Q: What does r2SCAN+rVV10 give for the ligand transfer Cl* + Hhfac → hfac* + HCl, which hands hfac to the added Co atom (originally bonded to 4 Cl) on CoCl2(10-14) with one added CoCl2 unit (1.49 nm² cell)?
A: The qTS(Co) of the reacting atom (Bader) is 1.27 e, the qTS(Cl) of the reacting atom (Bader) is -0.50 e and the qTS(H) of the reacting atom (Bader) is 0.52 e.